{"compound": "Pd₃CuAg₂", "space_group": "P-3m1, #164", "method": "GGA-PBEsol", "mean atomic volume [Å³ per atom]": 15}